gaseous TiF⁺, cation of: titanium monofluoride by ωB97M-V//ωB97X-D3(BJ) => ground state multiplicity M 3
gaseous TaClBr2⁺, cation of: dibromochlorotantalum by ωB97M-V//ωB97X-D3(BJ) => ground state multiplicity M 2